According to HSE06, amorphous Si77Al23 oxynitride with 14% N (remark: a learned potential made the glass) has a computed bandgap energy with band tails included of 4.936 eV.
At the r2SCAN+rVV10 level, amorphous zinc indium oxide (Zn₀.₆₇In₀.₃₃O₁.₁₆₅) (remark: a learned potential made the glass; this method failed its lab check; its conductivities tend to be low) shows an Allen–Feldman κ at 600 K of 0.873 W/m-K.
At the r²SCAN level, Ta on the Hf site in amorphous lanthanum-hafnium-oxygen (18.2 at.% La, 18.2 at.% Hf and 63.6 at.% O) (averaged over sites, EF = E_VBM, chemical potentials from bcc Ta and hcp Hf) (remark: the same calculation in HSE06 failed its lab check; a learned potential made the glass) shows a formation energy of the +1 charge state of -0.61 eV, a formation energy of the 0 charge state of 3.02 eV and a formation energy of the -1 charge state of 6.67 eV.
According to a learned potential, amorphous silicon lanthanum oxynitride (Si₀.₆₃La₀.₃₇O₁.₄₃₅N₀.₂₅₃) has a mass density ρm of 4.101 g/cc, a total atomic number density of 69.446 atoms/nm³ and a mean coordination of the cations of 5.180.